{"compound": "reaction PtCl2(CO)* → PtCl2* + CO* on Si-terminated PtSi(011) (axes b < a < c)", "method": "rev-vdW-DF2", "remark": "this method puts whole depositions too far uphill", "ΔE_rxn (species adsorbed separately) [eV]": 0.44}